Task: estimate the DFT-PBEsol result for WAs (space group I41md) (on the lattice of TaAs).
Answer: mean distance to the nearest neighbour 2.603 Å and mean distance from the W site to its 6 nearest neighbours 2.604 Å

Q: What does DFT (LDA) give for a free-standing 2D crystal of IMgPZn (+3% uniaxial strain in its plane, at right angles to a shortest lattice vector, other dimensions held)?
A: The mean distance to the nearest neighbour is 2.483 Å, the height between the outermost atoms is 4.017 Å, the shortest distance from I to its first shell of neighbours is 2.854 Å and the longest distance from I to its first shell of neighbours is 2.865 Å.

Q: What does DFT-PBE give for ClCuGaP (space group R3m) (+4.5% uniaxial strain along [0001], other dimensions held)?
A: The mean distance to the nearest neighbour is 2.331 Å, the shortest distance from P to its first shell of neighbours is 2.219 Å and the longest distance from P to its first shell of neighbours is 2.342 Å.

Q: What does DFT-PBE give for Sr2AgGaO4 (space group P4/mmm) (on the lattice of Sr2AgInO4)?
A: The mean distance to the nearest neighbour is 2.231 Å and the mean distance from the Ga site to its 6 nearest neighbours is 2.098 Å.

Q: What does DFT-PBE give for FePtPdNi (space group Pmmm) (+3% biaxial strain in the (001) plane, other dimensions held)?
A: The mean distance to the nearest neighbour is 2.705 Å, the shortest distance from Pd to its first shell of neighbours is 2.705 Å and the longest distance from Pd to its first shell of neighbours is 2.767 Å.

Task: estimate the DFT-PBE result for Mg2PbS5Sn2 (space group I4/mmm) (+2% biaxial strain in the (001) plane, other dimensions held).
Answer: mean distance to the nearest neighbour 2.643 Å, shortest distance from Mg to its first shell of neighbours 2.498 Å and longest distance from Mg to its first shell of neighbours 2.928 Å

Task: estimate the rev-vdW-DF2 result for GaGe2ScTe5 (space group P3m1) (on the lattice of ScGe2SbTe5).
Answer: mean distance to the nearest neighbour 2.881 Å and mean distance from the Ga site to its 6 nearest neighbours 3.006 Å

Q: What does DFT (LDA) give for a free-standing 2D crystal of Pt2SeTe?
A: The mean distance to the nearest neighbour is 2.502 Å, the height between the outermost atoms is 3.914 Å, the lattice constant a is 3.804 Å and the mean distance from the Se site to its 3 nearest neighbours is 2.431 Å.

Task: estimate the rVV10 result for MoS4Sn (space group P-6m2) (on the lattice of SnMoSe4).
Answer: mean distance to the nearest neighbour 2.597 Å and mean distance from the S site to its 3 nearest neighbours 2.597 Å

Q: What does DFT-r2SCAN give for HfZrCN (space group P3m1) (+2.4% uniaxial strain along [1-100], other dimensions held)?
A: The mean distance to the nearest neighbour is 2.302 Å, the shortest distance from C to its first shell of neighbours is 2.294 Å and the longest distance from C to its first shell of neighbours is 2.341 Å.

Task: estimate the PBE+D3(BJ) result for WNbS3Te (space group P-6m2) (-2.4% uniaxial strain along [11-20], other dimensions held).
Answer: mean distance to the nearest neighbour 2.517 Å, shortest distance from Nb to its first shell of neighbours 2.441 Å and longest distance from Nb to its first shell of neighbours 2.808 Å

Task: estimate the DFT-r2SCAN result for As2BIn (space group R3m) (on the lattice of InBP2).
Answer: mean distance to the nearest neighbour 2.152 Å and mean distance from the As site to its first shell of neighbours 2.140 Å